DFT results

orthorhombic francium palladium telluride Fr2Pd3Te4 (110) surface in Fmmm, t_film = 11.9 Å / HSE06 / computed direct gap Eg,dir: 0.394 eV
Ni2PTe2 in P63/mmc, sheet, 2 layers / rVV10 (remark: doubtful) / work function Φ: 4.58 eV
Hf-In compound HfIn2, (001)-cut slab, about 13 Å thick, with zinc in place of the outermost indium / PBEsol / work function Φ: 4.02 eV
orthorhombic barium calcium ruthenium oxide Ba3CaRu4O12 in Amm2 / PBEsol (remark: doubtful) / net magnetization: 0.33 Bohr magnetons per atom
tetragonal chromium cobalt boride Cr2CoB2 (101) surface in P4/mbm, t_film = 5.2 Å / HSE06 / average DOS within approximately ±0.2 eV of the Fermi level: 0.274 states/eV per atom / spin polarization around the Fermi energy: 1.56 % / maximum local spin moment: 3.390 Bohr magnetons
tetragonal silicon(IV) sulfide in I-42d / r2SCAN / G_Hill: 22.09 GPa / VRH-averaged elastic modulus E: 53.32 GPa / C11: 59.63 GPa / C12: -2.38 GPa / C13: 29.51 GPa / C33: 55.68 GPa
rhombohedral titanium rhodium nickel antimonide Ti2RhNiSb2 in R3m / r2SCAN (remark: doubtful: it includes the strain energy of another functional's geometry) / E_f: -0.72 eV atom⁻¹
tetragonal Sc-Co-Ni-Ga compound Sc2CoNiGa10 in P4/mmm / TM / average DOS within approximately ±0.4 eV of the Fermi level: 0.332 states/eV per atom
rhombohedral K2HF in R-3m / LDA (remark: doubtful: it includes the strain energy of another functional's geometry) / E_f: -1.54 eV atom⁻¹
tetragonal TiNb3C2N2 in I4/mmm, hafnium substituting for niobium (HfNb) (next to 2 C and 4 N), 1 out of 12 / r2SCAN / length of lattice vector a: 4.418 Å / cell length c: 8.834 Å / avg. dopant–NN distance (6 neighbors): 2.227 Å / lattice volume change on a per-atom basis: 0.597 %
triclinic CrSi4P4 in P1, neutral interstitial silicon (Si_{i}), 36-atom supercell / MS-PBEl / average DOS within approximately ±0.4 eV of the Fermi level: 0.189 states/eV per atom / spin polarization around the Fermi energy: -68.31 % / total spin magnetic moment of the cell: 4.002 Bohr magnetons / maximum local spin moment: 2.169 Bohr magnetons
tetragonal ruthenium zinc gallium germanide Ru4Zn2GaGe in P4/mmm, neutral ruthenium on the germanium site (RuGe), 32-atom supercell, referenced to the pure elements / PBEsol / formation enthalpy: 2.00 eV
tetragonal Ca-Ag-Zn compound Ca3Ag2Zn (101) surface in P4/mmm, t_film = 6.9 Å / r2SCAN+SOC (remark: doubtful) / average DOS within approximately ±0.2 eV of the Fermi level: 0.660 states/eV per atom
tetragonal Hf-Ti-Ga compound HfTiGa2 in P4/mmm / PBEsol / average DOS within approximately ±0.4 eV of the Fermi level: 0.680 states/eV per atom
Ruddlesden-Popper SrGd2Al2O7, neutral aluminum vacancy defect (VAl), 48-atom supercell / r2SCAN (remark: doubtful: the cells may be in different spin or electronic states, so their differences needn't come from the stated change) / computed widest band gap in the vicinity of the Fermi level: 3.595 eV
AuGa5Te8 in P-42m, Bi substituting for Te (next to 1 Au and 2 Ga), 12.5% Bi / SCAN / computed gap between the highest occupied and lowest unoccupied levels: 0.000 eV
monoclinic TaW2S5Se in Cm / HSE06+D3(BJ) / bulk modulus B: 73 GPa
Zr4AlC3 in P63/mmc, neutral C vacancy (site 1 of 2), 48-atom cell, from the pure elements / LDA (remark: doubtful: it includes the strain energy of another functional's geometry) / formation enthalpy: 1.77 eV
Co7Pt3 in C2/m / MEAM (force field) / cell volume per atom: 12.8 Å^3/atom
tetragonal Ti-Fe-Zn compound Ti3Fe2Zn in P4/mmm / r2SCAN / cell volume per atom: 13.5 Å^3/atom
hexagonal strontium copper zinc antimonide Sr2CuZn2Sb3 in P63/mmc, magnesium substituting for copper (MgCu), 1 out of 6 / r2SCAN / computed gap between the highest occupied and lowest unoccupied levels: 0.000 eV
monoclinic Ga8Te3Se5 in Pm, neutral interstitial tellurium (Te_{i}), 32-atom supercell, referenced to the pure elements / HSE06+D3(BJ) (remark: doubtful: it includes the strain energy of another functional's geometry) / formation enthalpy: 1.70 eV
trigonal Ti8Al2CN5 in P-3m1 / MACE-MPA-0 (machine-learned potential) / G_Hill: 143.7 GPa / VRH-averaged elastic modulus E: 349.7 GPa / C11: 395.8 GPa / C12: 105.8 GPa / C13: 118.3 GPa / C33: 377.1 GPa
tetragonal Ti-Mo-Al compound Ti2MoAl (110) surface in P4/mmm, t_film = 13.7 Å / HSE06 / computed band gap: 0.00 eV
hexagonal titanium disulphide in P63mc, two-dimensional (2D) nanosheet, 5 monolayers / r2SCAN (remark: doubtful) / IP: 6.02 eV
monoclinic Ti-Nb compound TiNb4 (001) surface in C2/m, t_film = 8.3 Å / r2SCAN+D3(BJ)-ATM / surface energy: 2.85 J m⁻²
orthorhombic perovskite calcium ruthenium trioxide / r2SCAN / net magnetization: 0.40 Bohr magnetons per atom
tetragonal strontium ruthenium iridium silicide SrRuIrSi2 (100) surface in I-4m2, t_film = 6.2 Å / PBEsol / work function Φ: 3.99 eV
InGa2Te4 in I-42m, (101) surface, 16.3 Å film / HSE06 / computed band gap: 0.00 eV
orthorhombic zirconium vanadium germanide Zr2VGe6 in C222 / HSE12s / computed band gap: 0.00 eV
tetragonal Ta-Nb-Rh compound Ta5NbRh2 in P-4m2, neutral rhodium vacancy defect (VRh), 32-atom supercell, referenced to the pure elements / HSE06 (remark: doubtful: it includes the strain energy of another functional's geometry) / formation enthalpy: 5.91 eV
A15 niobium-three-tin, platinum substituting for tin (PtSn), 1 out of 8 / PET-MAD-S 1.6 (machine-learned potential) / substitution energy E_sub: -0.57 eV